Simulation summary

## gas-phase dissociation IrMe(CO)2 → Ir(CO)2 + CH3
B2GP-PLYP-D3(BJ)//ωB97X-D3(BJ) results
remark: not checked against measurements
bond dissociation energy at 0 K: 2.39 eV

## silicon, complex of a Si self-interstitial and a substitutional In atom, charge +1, C3v symmetry, atom: the defect's Si, with 1 In and 9 Si as neighbours
RPBE at r²SCAN's lattice results
single-atom (Einstein) wavenumber (stiffest axis, with all other atoms held, 64-site cell, one k-point): 299 cm-1